DFT results

* low-cristobalite SiO2 (101) facet terminated by single silanols at 4.9/nm², Al atom (bonded to 3 Cl, and to O of the surface) of intact adsorbed AlCl3, adsorbed at a surface density of 0.61 × 10¹⁴ per cm²: r2SCAN+rVV10 shortest bond length Al-Cl 2.09 Å, longest bond length Al-Cl 2.14 Å, bond length Al-O (to the surface) 1.87 Å, height above the adsorbate-free surface's top heavy atom 1.7 Å
* pristine rhodium (111) substrate, Al atom (bonded to 3 Cl, and to 3 Rh of the surface) of intact adsorbed AlCl3, adsorbed at a surface density of 1.01 × 10¹⁴ per cm²: r2SCAN+rVV10 (remark: at best metastable, as a reacted form is lower) shortest bond length Al-Cl 2.11 Å, longest bond length Al-Cl 2.24 Å, shortest bond length Al-Rh (to the surface) 2.44 Å, longest bond length Al-Rh (to the surface) 2.78 Å, height above the adsorbate-free surface's top heavy atom 2.2 Å